Calculated properties

r²SCAN+rVV10 gives a shorted capacitor of polar (Pca21) Hf0.5Zr0.5O2 (001) between W-ended WN(0001) electrodes (8 cation planes thick, ordered alloy, NiAs-type WN strained to fit the film, abrupt single-domain model, polarization counted from cubic fluorite, at the interface that the polarization points toward) (remark: not checked against measurements; the electrode is strained by up to 7.2%) a density of atomic contacts across the interface between film-side O and electrode-side W of 7.6 per nm², a minimum distance between O in the film and W in the electrode of 2.04 Å, an avg. contact length, film O to electrode W of 2.05 Å, a density of atomic contacts across the interface between film-side Zr and electrode-side W of 18.9 per nm², a minimum distance between Zr in the film and W in the electrode of 2.88 Å and an avg. contact length, film Zr to electrode W of 3.41 Å.
r²SCAN+rVV10 gives tricarbonyl(trimethylenemethane)ruthenium adsorbed on a full inhibitor layer of butanal (bound by butanal + H* → C4H9O*; 3.0 per nm²) on hydroxylated m-ZrO2(-111) with 4.5 bridging OH/nm² (1.33 nm² cell) (remark: not checked against measurements) a molecular ΔE_ads (negative for binding) of -0.59 eV.
r2SCAN meta-GGA predicts that a Ga atom (bonded to 4 O; 3.38 Å from the defect) at an O vacancy holding one H (charge +1; as H on metal; the missing O was bonded to 2 In, 1 Ga and 1 Zn; nearest metals In at 2.0 Å, Zn at 2.2 Å, In at 2.8 Å, Ga at 3.3 Å and Ga at 3.5 Å) in a-InGaZnO4 (cooling rate 270 K/ps) (remark: such values missed their lab check; a learned potential made the glass; includes a lasting rearrangement of the glass) has a gallium-71 quadrupolar coupling C_Q of 26.6 MHz and an electric-field-gradient (EFG) asymmetry η of 0.24.
a collision-limit estimate on ωB97M(2)//PBE0-D3(BJ) gives the gas-phase reaction ZrH3 → ZrH2 + H (remark: not checked against measurements; a ground state's spin is unsure) an upper-bound log10 k(p→∞) at 200 °C, with k in s⁻¹ of -17.4, an upper-bound log10 k(p→∞) at 300 °C, with k in s⁻¹ of -11.6 and an upper-bound log10 k(p→∞) at 400 °C, with k in s⁻¹ of -7.5.
PBE0-D3(BJ)//ωB97X-D3(BJ) predicts that the gas-phase dissociative ionization e⁻ + GeMe(OH) → Ge(OH) + CH3⁺ + 2 e⁻ (remark: not checked against measurements) has a 0 K thermochemical limit for the reaction of 12.71 eV.
HSE06 at r²SCAN's lattice predicts that Si on Hf's site next to interstitial H in HfSiO4 (I41/amd) (charge +1, C1 symmetry, local vibrational mode: the 2nd highest of 3, a bend or wag of H across its bond to O) has an ω_harm of 1234 cm⁻¹.
HSE06+rVV10 on r²SCAN+rVV10 geometries gives one Li atom on free-standing graphene with a divacancy rebuilt as three pentagons and three heptagons (remark: not checked against measurements) a barrier to cross the sheet from its landing position of 2.80 eV.
rev-vdW-DF2 gives OH* dissociation to H* and O* on the W(110) surface (remark: not checked against measurements) a ΔE of reaction with adsorbates at infinite separation of -1.28 eV.
r²SCAN-D4//ωB97X-D3(BJ) gives the product complex that precedes separation into Al(CH3)2(NH2) and Si(CH3)(NH2)3 in the vapor-phase Al(CH3)3 + Si(NH2)4 reaction (singlet; second reactant: a molecular model of an amino group; surface modeled: silicon nitride) (remark: not checked against measurements) a 298 K enthalpy referenced to the isolated reactants of -129.1 kJ mol⁻¹.
DFT-LDA predicts that wurtzite Al0.75Sc0.25N with 8.33% Ca and 8.33% Zr on the cation sublattice (stress-free, one quasi-random Al28Sc12Zr4Ca4N48 cell) has a longitudinal sound velocity v_33^D of 7.99 km/s.
RPBE + dilute-defect thermodynamics gives Al on Hf's site in Al3Hf (I4/mmm) (D022 structure) (remark: not checked against measurements) an apparent activation energy of defect formation at 300 °C in the perfectly stoichiometric compound of 1.95 eV, an apparent defect formation energy at 300 °C, 0.2 at.% excess Al of 0.00 eV and an apparent defect formation energy at 300 °C, 0.2 at.% excess Hf of 2.93 eV.
rev-vdW-DF2//r²SCAN+rVV10 gives the reaction O-H* + SiH3(NSi2H6) → O-SiH3* + disilazane (first ligand exchange) on hydroxylated monoclinic HfO2(-111) with 2.3 terminal and 2.3 bridging OH/nm² (1.31 nm² cell) (remark: r2SCAN+rVV10 missed its lab check on barriers; a more strongly bound state lies off this path; other bonds change too) an activation barrier from the adsorbed state of 0.35 eV.
DFT (PBEsol) gives ZrO2:(Lu,Nb) in the polar Pca2₁ phase, on 3.12% and 3.12% of cation sites respectively (stress-free, one quasi-random Zr30LuNbO64 cell, uniform polarization reversal with oxygen crossing the cation planes, through Pbcm) (remark: not checked against measurements) a polarization reversal barrier of 134.3 meV per formula unit, a ΔE between final and initial polarization states, E_final − E_initial, with dopants kept on their original sites of 0.1 meV per formula unit and a half the switched polarization along c of 66.3 μC cm⁻².
optB88-vdW//r²SCAN+rVV10 gives the reaction O-H* + Ta(NtBu)(NMe2)3 → O-Ta(NHtBu)(NMe2)3* (Ta(NtBu)(NMe2)3 = (tert-butylimido)tris(dimethylamido)tantalum) on a-SiO2 (4.1 OH/nm²) (1.45 nm² cell) (remark: not checked against measurements; one patch of a glass that a learned potential made; the reference surface relaxed to a lower form; the slab has a lower form) an adsorbed-product state energy with respect to the isolated reactants of -2.73 eV.
HISS + one-dimensional multiphonon theory with HSE06 coupling gives Au on Si's site next to interstitial H in diamond cubic Si (Fd-3m) (net spin 1 μB at charge -1 and 0 μB at charge -2) (remark: such values missed their lab check badly, and real capture can be far faster) a direct MPE electron capture cross section at 300 K (initial charge -1) of 3.2e-17 cm².
ωB97M-V//ωB97X-D3(BJ) gives gaseous Ru(OH)4⁻ (quartet, anion of: tetrahydroxoruthenium) (remark: the doublet is spin-contaminated, so the true gap may differ much) a doublet–quartet electronic energy gap (E_D − E_Q) of 0.52 eV.
PBEsol on HSE06 geometries gives Ni on Ga's site in wurtzite GaN (P63mc) (charge 0, spin 3/2, about C3v symmetry, nucleus: Ga with 4 N at 1.94 to 1.96 Å, 3.17 Å from the atom with the most spin, mean of 3 alike, the lower in isotropic coupling's size of 2 such) (remark: the isotropic part lacks core polarization) a ⁶⁹Ga isotropic hyperfine coupling of -0.73 MHz and a dipolar hyperfine coupling T(⁶⁹Ga) (A∥ = A_iso + 2T) of 1.17 MHz.
HSE06 hybrid DFT predicts that a vacancy on the C sublattice in 3C-silicon carbide (No. 216) (in its lowest form at each charge) (remark: not checked against measurements) has a relaxation volume (charge state +1, electron reservoir at the VBM) of -1.4 Å³, a defect relaxation volume in charge state +1 at E_F = E_CBM of -1.8 Å³, a lowest (most negative or least positive) strain derivative of the formation energy among defect orientations, (001) biaxial tension, charge state +1, Fermi level at the valence band maximum of -34 meV/%, a biaxial strain coefficient of the defect formation energy ((001) plane, tensile positive), highest value over all orientations, charge state +1, Fermi energy at the valence-band edge of 150 meV/%, a strain derivative of the defect formation energy for uniaxial stress along [110] (tensile strain positive), charge state +1, E_F at the VBM, minimum over defect orientations of -18 meV/% and a max. dE_f/dε over orientations (uniaxial stress ∥ [110], tensile ε > 0, q = +1, E_F = E_VBM) of 79 meV/%.
r2SCAN meta-GGA gives N hopping between interstitial positions in cubic platinum dialuminide (No. 225) (at the highest saddle for diffusion in three dimensions, N next to 2 Al and 1 Pt) a shortest nitrogen-aluminum distance of 1.81 Å, a shortest nitrogen-platinum distance of 2.15 Å, a distance from N to the nearest ideal Al lattice site of 1.60 Å and a N jump distance of 1.44 Å.
DFT-LDA gives polar orthorhombic (Pca21) ZrO2 with Y on 6.25% of the cation sites and compensating vacancies on 1.56% of the O sites ((111) film at +2% biaxial strain, one quasi-random Zr30Y2O63 cell, single domain, axis 1 the long one and 3 along the polarization as counted from fluorite) (remark: not checked against measurements) a piezoelectric coefficient e33 of -1.34 C/m2, a piezoelectric coefficient e31 of -1.16 C/m2, a piezoelectric coefficient e32 of -1.66 C/m2, a piezoelectric coefficient e15 of -0.15 C/m2 and a piezoelectric coefficient e24 of 0.86 C/m2.
B2GP-PLYP-D3(BJ)//ωB97X-D3(BJ) gives the gas-phase dissociative electron attachment e⁻ + ScCl2(OMe) → ScCl(OMe) + Cl⁻ (remark: not checked against measurements) a 0 K thermochemical limit for the reaction of 1.75 eV.
a collision-limit estimate on r²SCAN-D4//PBE0-D3(BJ) gives the gas-phase reaction GaCl(NH2)2 → Ga(NH2)2 + Cl (remark: not checked against measurements) an upper-bound log10 k(p→∞) at 200 °C, with k in s⁻¹ of -31.6, an upper-bound log10 k(p→∞) at 300 °C, with k in s⁻¹ of -23.2 and an upper-bound log10 k(p→∞) at 400 °C, with k in s⁻¹ of -17.4.
r²SCAN + T-matrix and Boltzmann transport gives a B interstitial defect in zincblende GeSi (ordered model, charge +1, no free-carrier scattering, 1e20 defects/cm³) (remark: this method missed its lab check on dopants that give free carriers; the real, disordered material conducts heat much less well) a LTC at 300 K with the defect modelled as massless and altering only the interatomic force constants of 81.4 W/mK.
ωB97M-V/SMD//B3LYP-D4 predicts that the transition state in the aqueous oxidation of the Ge-Ge bond of GeH2(GeH3)-GeH3 (a cluster model of germanium) by HOCl (3 further explicit waters, etchant at 1 mol/L, one-step oxidation; at this point: 2 Ge-O bonds form, Ge-Ge breaks, O-Cl breaks and H transfer) has a Wiberg bond index of the Ge–Ge bond to the leaving group of 0.70, an IAO net charge q(Ge) of the central atom of 0.25 e, a q_IAO(leaving Ge) of 0.38 e and a WBI(Ge–O, forming) of 0.23.